{"formula": "lead gallium fluoride PbGaF5", "sg": "C2/c, monoclinic", "xc": "DFT (PBEsol)", "remark": "doubtful", "reciprocal of the direction-averaged inverse hole effective mass [m0]": 2.062}
{"formula": "zirconium tin selenide ZrSn2Se6", "sg": "P-3m1, trigonal", "xc": "DFT-LDA", "reciprocal of the direction-averaged inverse hole effective mass [m0]": 0.606}
{"formula": "TiSi2O6", "sg": "C2, monoclinic", "case": "[001], [010] shear strain component = +5.4%", "xc": "DFT-LDA", "remark": "doubtful", "reciprocal of the direction-averaged inverse hole effective mass [m0]": 2.224}
{"formula": "anticotunnite lithium oxide", "case": "under uniaxial strain of +1.5% in the [001] direction", "xc": "r2SCAN-L", "remark": "doubtful", "reciprocal of the direction-averaged inverse hole effective mass [m0]": 1.613}
{"formula": "Al4ZrGeS10", "sg": "Amm2, orthorhombic", "case": "+1% isotropic strain within the (100) plane", "xc": "DFT (PBEsol)", "reciprocal of the direction-averaged inverse hole effective mass [m0]": 0.509, "ΔE vs. the undeformed cell [meV per atom]": 1.491, "mean in-plane normal stress in the tension-positive convention [GPa]": 1.246}
{"formula": "LT-TiPtGe", "case": "(110) plane strained biaxially by +2.4%, remaining dimensions unchanged", "xc": "DFT (PBEsol)", "reciprocal of the direction-averaged inverse hole effective mass [m0]": 0.627, "ΔE vs. the undeformed cell [meV per atom]": 21.16, "mean in-plane normal stress in the tension-positive convention [GPa]": 8.207}
{"formula": "carbon tetrachloride", "sg": "Fdd2, orthorhombic", "xc": "r2SCAN+D3(BJ)", "reciprocal of the direction-averaged inverse hole effective mass [m0]": 3.879}
{"formula": "carbon", "sg": "C2/m, monoclinic", "case": "under uniaxial strain of -1% in the [100] direction", "xc": "r2SCAN meta-GGA", "reciprocal of the direction-averaged inverse hole effective mass [m0]": 0.489, "ΔE vs. the undeformed cell [meV per atom]": 2.336, "σ_uniaxial (tensile > 0) [GPa]": -11.90, "measured": "unstrained C (diamond, Fd-3m): hole mass 1.1 m_e (300 K)"}
{"formula": "Pb4CdS2Se3", "sg": "R3m, rhombohedral", "xc": "DFT (PBEsol)", "reciprocal of the direction-averaged inverse hole effective mass [m0]": 0.204}
{"formula": "LuAlCl6", "sg": "C2", "xc": "mTASK", "remark": "doubtful", "reciprocal of the direction-averaged inverse hole effective mass [m0]": 2.391}
{"formula": "C8H6Se2", "sg": "P21/c, monoclinic", "case": "pressure: 2 GPa", "xc": "MGGAC", "reciprocal of the direction-averaged inverse hole effective mass [m0]": 1.990}
{"formula": "Cs2SiS3", "sg": "C2/m, monoclinic", "case": "uniaxially strained by +3% along [100], zero transverse strain", "xc": "HSE06 hybrid DFT", "remark": "doubtful", "reciprocal of the direction-averaged inverse hole effective mass [m0]": 2.512}
{"formula": "Zr3Ni4Sb2As2", "sg": "I-42m, tetragonal", "xc": "r2SCAN meta-GGA", "reciprocal of the direction-averaged inverse hole effective mass [m0]": 1.498}
{"formula": "BeCdGe2As4", "sg": "I-4, tetragonal", "xc": "r2SCAN meta-GGA", "reciprocal of the direction-averaged inverse hole effective mass [m0]": 0.130}
{"formula": "K2GeI4", "sg": "I4/mmm, tetragonal", "xc": "r2SCAN meta-GGA", "reciprocal of the direction-averaged inverse hole effective mass [m0]": 0.115, "G_Hill [GPa]": 6.70, "modulus of elasticity (Hill average) [GPa]": 17.49, "C11 [GPa]": 35.80, "C12 [GPa]": 3.77}
{"formula": "YRhH6", "sg": "R-3m", "xc": "TASK", "reciprocal of the direction-averaged inverse hole effective mass [m0]": 0.280}
{"formula": "Mg3Ga3Si2SbO14", "sg": "P321, trigonal", "xc": "r2SCAN meta-GGA", "remark": "doubtful", "reciprocal of the direction-averaged inverse hole effective mass [m0]": 3.254}
{"formula": "C10H10O4S2", "sg": "P-1, triclinic", "case": "pressure: 6 GPa", "xc": "SCAN", "reciprocal of the direction-averaged inverse hole effective mass [m0]": 1.093}
{"formula": "CuInSi2O6", "sg": "R3, rhombohedral", "xc": "DFT (PBEsol)", "remark": "doubtful: the gap is so narrow that the bands may be inverted", "reciprocal of the direction-averaged inverse hole effective mass [m0]": 3.938}
{"formula": "Rb2TeBr2Cl2I2", "sg": "C2/m, monoclinic", "xc": "r2SCAN meta-GGA", "reciprocal of the direction-averaged inverse hole effective mass [m0]": 1.134}
{"formula": "copper gold aluminum telluride CuAuAl2Te4", "sg": "I-4, tetragonal", "case": "pressure: 2 GPa", "xc": "DFT-LDA", "reciprocal of the direction-averaged inverse hole effective mass [m0]": 0.202}
{"formula": "W2Mo2SeTe7", "sg": "P3m1, trigonal", "xc": "TASK", "remark": "doubtful", "reciprocal of the direction-averaged inverse hole effective mass [m0]": 1.373}
{"formula": "MgTiN2", "sg": "I-42d", "xc": "r2SCAN meta-GGA", "remark": "doubtful", "reciprocal of the direction-averaged inverse hole effective mass [m0]": 2.094}
{"formula": "magnesium lead zinc telluride Mg2PbZn2Te5", "sg": "I-4m2, tetragonal", "xc": "PBEsol+D3(BJ)", "reciprocal of the direction-averaged inverse hole effective mass [m0]": 0.872}